Within r2SCAN, La₃Cu₂In (space group P4/mmm, #123) is found to have a volume of 26.4 Å³/atom.